When CH<sub>3</sub>CH<sub>2</sub>I adsorbed on Rh(111) precovered with 2.5 Me-amd per nm² (1.57 nm² cell, Me-amd: N,N'-dimethylacetamidinate) is calculated with r2SCAN+rVV10//rev-vdW-DF2 (remark: the same calculation in rev-vdW-DF2 missed its lab check on clean surfaces; the slab's lower magnetic state isn't used; the clean surface's cell may differ in width), the shift in adsorption energy vs. the clean surface (positive if weaker) is 0.32 eV.
When an O atom (bonded to 3 In and 1 Ga at 1.94 to 2.32 Å) in amorphous In-Ga oxide (In:Ga = 2:1) (defect-free, quenched sample 6) is calculated with LAK on r2SCAN geometries (remark: such values missed their lab check; a learned potential made the glass), the oxygen-17 quadrupolar coupling C_Q is -2.54 MHz.
We ran r²SCAN on an In atom (bonded to 5 O; 3.30 Å from the defect) at an O vacancy holding one H (charge -1; as H on metal; the missing O was bonded to 2 In and 2 Zn; nearest metals Zn at 1.7 Å, Zn at 2.0 Å, In at 2.3 Å, In at 2.4 Å and Ga at 3.5 Å) in amorphous In-Ga-Zn oxide (In:Ga:Zn = 5:1:3) (remark: not checked against measurements; a learned potential made the glass; it may ionize in a larger cell; metals trap two of the electrons, and in HSE06 such forms are almost never as stable as charge +1; without the cell's charged background, about 0.2 eV higher per unit of positive charge; with the core hole its sign may differ) and found that its ΔE<sub>B</sub>(In 1s, initial state) with respect to the pristine-film In average is -0.05 eV and its initial-state chemical shift of the In 1s XPS binding energy from the same atom's defect-free value is 0.15 eV.
When the Ge<sub>Y</sub>-H<sub>i</sub> associate in cubic Y<sub>2</sub>O<sub>3</sub> (charge -1, spin 1/2, on the Y site with 6 O at a mean 2.28 Å, about C1 symmetry, nucleus: O with 3 Y at 2.17 to 2.24 Å, 3.18 Å from the atom with the most spin) is calculated with r2SCAN on HSE06 geometries (remark: this charge is never the stable one; in a test radical the isotropic part was over 25% off the all-electron value), the isotropic ¹⁷O hyperfine constant A<sub>iso</sub> is -11.1 MHz and the ¹⁷O dipolar hyperfine coupling T (A∥ = a<sub>iso</sub> + 2T) is -3.00 MHz.
We ran LAK on r2SCAN geometries on an O atom (bonded to 1 In, 1 Ga and 1 Zn; 3.22 Å from the defect) at interstitial H (charge -1; as H on metal; nearest metals Zn at 1.8 Å, In at 2.0 Å, Zn at 2.0 Å, Ga at 3.1 Å and Zn at 3.6 Å) in amorphous phase of In-Ga-Zn-O with 1:3:2 cation stoichiometry (remark: such values missed their lab check; a learned potential made the glass; usually not the lowest form at this charge; includes a lasting rearrangement of the glass) and found that its oxygen-17 quadrupolar coupling C_Q is 4.69 MHz.
We ran r²SCAN on wurtzite Al<sub>0.67</sub>Sc<sub>0.33</sub>N alloyed with Si at 4.17% of the metal sites and C at 4.17% of the non-metal sites (σ = 0, Al<sub>30</sub>Sc<sub>16</sub>Si<sub>2</sub>C<sub>2</sub>N<sub>46</sub> SQS (one configuration), homogeneous P reversal, wurtzite → h-BN-like → inverted wurtzite) (remark: the same calculation in r2SCAN+rVV10 missed its lab check; real films switch at far lower fields) and found that its homogeneous-switching coercive field from the path's steepest slope, forward is 15.7 MV/cm and its theoretical intrinsic coercivity from the steepest slope of the polarization-reversal path, backward is 14.3 MV/cm.
When the band of the O-H stretch of weakly hydrogen-bonded OH bonded to Si (the lower in wavenumber of 2 such; 2 modes per cell) at the reacting site before the step O-H* + Mo(NtBu)2(NMe2)2 → O-Mo(NtBu)2(NMe2)* + HNMe2 on hydroxylated α-cristobalite SiO<sub>2</sub>(101) (single silanols, 4.9 OH/nm²) (lateral cell size 1.6 nm²) is calculated with r2SCAN+rVV10, the ⟨d⟩ of the stretching bonds is 0.968 Å, the longitudinal Cartesian force constant between the bonded atoms is 47.1 eV/Å² and the hydrogen-bonded H···O separation is 2.30 Å.
When the ligand transfer F* + NbCl5 → Cl* + NbFCl4, which hands Cl to a top Ga atom (originally bonded to 5 F) on GaF<sub>3</sub>(01-12) at its fivefold site (lateral cell area of 2.01 nm²) is calculated with rev-vdW-DF2//r2SCAN+rVV10 (remark: not checked against measurements), the binding energy of the reactant on the surface before reaction (negative if bound) is -1.43 eV.
We ran ωB97M-V/SMD//B3LYP-D4 on the aqueous cleavage of the W-O bond of WO2(OH)-OWO2OH (a cluster model of WO3) by OH⁻ (4 further explicit waters, etchant at 1 mol/L, hydrolysis) (remark: this method missed its lab check; the metal has fewer neighbors than in many solids, so may react far more easily than its film; the metal may hold too few waters; ωB97M-V's barriers on metals are below measured ones; forms with a further bridge, which can be much lower, were left out) and found that its Gibbs free energy barrier at 25 °C (largest rise from the reactants or any preceding minimum) is 40.4 kJ/mol and its common logarithm of the transition-state theory (TST) rate per bond per second in 1 molar etchant at 25 °C is 5.7.
When HI adsorbed on the mixed aluminum/nickel-terminated (110) face of NiAl already covered with 7.5 iodine atoms per square nanometer (simulation cell of 0.94 nm² in the surface plane) is calculated with rev-vdW-DF2 (remark: this method missed its lab check on clean surfaces; an adsorbed state may be short-lived; it binds differently on the clean surface), the shift in adsorption energy vs. the clean surface (positive if weaker) is 0.05 eV.
We ran r2SCAN on r2SCAN+rVV10 geometries on the reaction Sn-O + H2 → Sn-H + H-O of one molecule with one Sn-O bond in non-crystalline ZnSnO<sub>3</sub> (for one 1.96 Å bond chosen for a low-energy transition state, attacked Sn bonded to 5 O, leaving O bonded to 2 Zn and 1 Sn at 104° and 124° to that bond) (remark: the same calculation in r2SCAN+rVV10 missed its lab check on reaction energies; a learned potential made the glass; the search is unsure in glasses with a metal; reducing the cations instead may be far more favourable; the attacked bond doesn't fully break; the energy may include a settling of the glass) and found that its reaction energy relative to the gas-phase molecule and the pristine glass (negative = exothermic) is 0.53 eV.
We ran HSE06 on Ti on Hf's site next to Zr on Hf's site in HfO2 (Pca21) (charge +1, spin 1/2, about C1 symmetry, nucleus: O with 3 Hf at 2.05 to 2.15 Å, 2.71 Å from the atom with the most spin) (remark: a lower, rearranged state exists; the electron may be partly the host's own) and found that its isotropic ¹⁷O hyperfine constant A<sub>iso</sub> is -5.85 MHz, its ¹⁷O dipolar hyperfine coupling T (A∥ = a<sub>iso</sub> + 2T) is -6.45 MHz, its ¹⁷O quadrupole coupling constant is 1.08 MHz, its electric field gradient asymmetry parameter is 0.67, its Voronoi spin population of the atom is 0.035 electrons and its s contribution to the site's PAW-sphere spin magnetisation is 0.001 electrons.